Within harmonic transition-state theory on RPBE//rev-vdW-DF2, CHC(CH)N(a) → CHCCH(a) + N(a) on the Si-terminated (111) face of CoSi2 (remark: the surface itself rearranges; a much lower path may exist) is found to have a log10 of the forward rate constant in s⁻¹ (200 °C) of -5.3, a log10 of the forward rate constant in s⁻¹ (300 °C) of -1.9, a log10 of the forward rate constant in s⁻¹ (400 °C) of 0.4 and a log10 of the backward rate constant in s⁻¹ (300 °C, per site at unit coverages) of 7.1.
ZrO2 in the tetragonal P42/nmc structure with Lu replacing 6.25% of the cations, charge-balanced by vacancies on 1.56% of the O sites (coherent with the (111) plane of the polar phase at 0% biaxial strain, in its own most stable orientation, one SQS supercell (Zr30Lu2O63)) was studied in DFT (PBEsol) (remark: not checked against measurements), where its calculated band gap (counting any defect levels) equals 3.8 eV.
the P21/c monoclinic phase of HfO2 with Sr dopants at 6.25% of cation sites and charge-neutralizing O vacancies at 3.12% of sites (coherent with the (001) plane of the polar phase at +2% biaxial strain, in its own most stable orientation, one SQS supercell (Hf30Sr2O62)) was studied in r2SCAN+rVV10, where its mean Bader charge of Sr equals 1.59 e, its mean Bader charge of Hf equals 2.71 e and its mean Bader charge of O equals -1.36 e.
Within scalar-relativistic PBE0, the As + Sn system (two neutral atoms in free space) (lowest-lying state found, classical elastic scattering, repulsive part of the interaction, vs. relative kinetic energy) (remark: not checked against measurements) is found to have a momentum-transfer cross section (at 100 eV) of 4.64 Å², a momentum-transfer cross section (at 300 eV) of 2.98 Å², a momentum-transfer cross section (at 1000 eV) of 1.68 Å² and a momentum-transfer cross section (at 3000 eV) of 0.874 Å².
amorphous InGaZnO4 of low density (4.75 g/cm³) was studied in r2SCAN meta-GGA (remark: a learned potential made the glass), where its share of Zn atoms with coordination number 3 equals 12 %, its share of Zn atoms with coordination number 4 equals 83 % and its share of Zn atoms with coordination number 5 equals 4 %.
A Cl atom (in AlCl3HHfO2; bonded to Hf; one of 2 alike) of the adsorbed product of the step Al-O-H* + HfCl4 → Al-O-HfCl3* + HCl (earlier: AlMe3 monomer binds at O-H and loses Me as CH4, then H2O replaces the grafted group's Me with OH, releasing CH4 (twice)) on (101)-oriented α-cristobalite SiO2 with a single-silanol surface concentration of 4.9 × 10¹⁴ cm⁻² (at a coverage of 0.61/nm²) was studied in r2SCAN+rVV10 (remark: the product may have lower forms), where its bond length Cl-Hf equals 2.36 Å and its height above the adsorbate-free surface's top heavy atom equals 1.2 Å.
Within transition-state theory on r2SCAN+rVV10, the reaction Mo(cht)(CO)3 → Mo(cht)(CO)3* (between the inhibitors; Mo(cht)(CO)3 = tricarbonyl(cycloheptatriene)molybdenum) at a full inhibitor layer of ethanol (bound by EtOH → C2H5O* + ½ H2; 5.9 per nm²) on bare Mo(110) (1.54 nm² cell, gas at 10 Pa) (remark: not checked against measurements; from a constrained structure, not a true saddle; the inhibitors move aside, over an unknown barrier; the top may be a constrained point on the way into the layer; with estimated vibrations) is found to have a Arrhenius activation energy of the reaction from the adsorbed state (250 °C) of 1.49 eV, a log10 of the prefactor of the reaction from the adsorbed state in s⁻¹ (250 °C) of 10.1, a log10 of the rate constant of the reaction from the adsorbed state in s⁻¹ (250 °C) of -4.3, a log10 of the reverse rate constant in s⁻¹ (250 °C) of -25.9 and a log10 of the reaction probability per collision (250 °C) of -17.9.
The reaction MoO2Br2 → MoO2Br* + Br* at a full inhibitor layer of butanethiol (bound by BuSH → C4H9S* + ½ H2; 5.6 per nm²) on TiN(100) (clean surface) (10 Pa gas pressure, 1.78 nm² cell) was studied in transition-state theory on r2SCAN+rVV10 (remark: not checked against measurements; from a constrained structure, not a true saddle; other bonds change too; the inhibitors move aside, over an unknown barrier; the reference layer relaxed to a lower form; the top may be a constrained point on the way into the layer; with estimated vibrations), where its Arrhenius activation energy of the reaction from the adsorbed state (400 °C) equals 1.13 eV, its log10 of the prefactor of the reaction from the adsorbed state in s⁻¹ (400 °C) equals 12.6, its log10 of the rate constant of the reaction from the adsorbed state in s⁻¹ (400 °C) equals 4.2, its log10 of the reverse rate constant in s⁻¹ (400 °C) equals -2.2 and its log10 of the forward rate per site in s⁻¹, ignoring the reverse reaction (400 °C) equals -6.7.
Within DFT-LDA, wurtzite ZnO with Ti on 2.08% of the cation sites and compensating vacancies on 2.08% of the cation sites (stress-free, one quasi-random Zn46TiO48 cell, uniform polarization reversal through the layered hexagonal structure) (remark: the same calculation in r2SCAN+rVV10 missed its lab check; real films switch at far lower fields) is found to have an intrinsic coercive field from the path's steepest slope (forward) of 17.2 MV/cm and an intrinsic coercive field from the path's steepest slope (backward) of 17.2 MV/cm.
An O atom (bonded to 1 Zn at 1.92 Å and 2 In at 2.06 to 2.10 Å; 3.2 Å from the defect's centre; 4.6 Å into the amorphous InGaZnO4 from the interface) at an O vacancy (charge 0; 5.2 Å into the amorphous InGaZnO4 from the interface) in a stack of amorphous HfO2 on amorphous InGaZnO4 was studied in r2SCAN ΔSCF on HSE06 geometries (remark: atoms' shifts narrowly missed their lab check; one small model of the interface), where its core-level O 1s binding-energy shift (relative to the mean line inside the amorphous InGaZnO4 without the defect) equals -1.02 eV.
the P21/c monoclinic phase of HfO2 with Y dopants at 6.25% of cation sites and charge-neutralizing O vacancies at 1.56% of sites (coherent with the (001) plane of the polar phase at -2% biaxial strain, in its own most stable orientation, one SQS supercell (Hf30Y2O63)) was studied in r2SCAN+rVV10 (remark: not checked against measurements), where its mean static permittivity (at fixed strain) equals 16.4, its static permittivity normal to the film (at fixed strain, with its long axis along the film's normal and its twofold axis in the film's plane) equals 14.4, its mean optical permittivity equals 4.56, its lowest principal static permittivity (at fixed strain) equals 14.0, its middle principal static permittivity (at fixed strain) equals 17.2 and its highest principal static permittivity (at fixed strain) equals 18.0.
A Cl atom (in Cl4Ta; bonded to Ta, and to Si of the surface) of reacted TaCl5 (split into Cl4Ta (on Si) and Cl (on Si)) on bare Si(100), with buckled dimers (p(2×2)) (coverage 0.85 per nm²) was studied in r2SCAN+rVV10 (remark: other products may be lower), where its bond length Cl-Ta equals 2.62 Å, its bond length Cl-Si (to the surface) equals 2.23 Å and its height above the adsorbate-free surface's top heavy atom equals 1.5 Å.
Within HSE06 hybrid DFT, a Fe atom occupying an In lattice site in InP (charge-neutral, N↑ − N↓ = 5) is found to have an on-site force constant of Fe (in any direction) of 8.4 eV/Å².
CaAuIn2 (Cmcm) (geometry optimized at the r²SCAN level, axis convention a < c < b) was studied in HSE06 hybrid DFT, where its product ρλ of resistivity and mean free path (constant mean free path, along a) equals 17.0 ×10⁻¹⁶ Ω m², its product ρλ of resistivity and mean free path (constant mean free path, along b) equals 23.3 ×10⁻¹⁶ Ω m², its product ρλ of resistivity and mean free path (constant mean free path, along c) equals 21.8 ×10⁻¹⁶ Ω m² and its product ρλ of resistivity and mean free path (constant mean free path, from the conductivity's mean over directions) equals 20.3 ×10⁻¹⁶ Ω m².
Within RPBE, La2O3 (P-3m1) (A-type structure, in shear on (0001) along [-12-10], other stresses relaxed) (remark: the indices depend on the axes' setting, which may be turned 180° about c from the usual one) is found to have a true shear stress (at 21% shear strain) of 3.21 GPa, a true shear stress (at 24.5% shear strain) of 3.46 GPa, a true shear stress (at 28% shear strain) of 3.70 GPa, a true shear stress (at 31.5% shear strain) of 3.93 GPa, a true shear stress (at 35% shear strain) of 4.08 GPa and a true shear stress (at 38.5% shear strain) of 4.15 GPa.
Within r2SCAN+rVV10, the perovskite compound LaScO3 (film orientation: (001), biaxial strain: +2%, SG: P21/m) (remark: not checked against measurements) is found to have an effective coordination number of Sc of 6, a largest displacement of Sc from its ideal site of 0.00 Å and a largest displacement of O from its ideal site of 0.59 Å.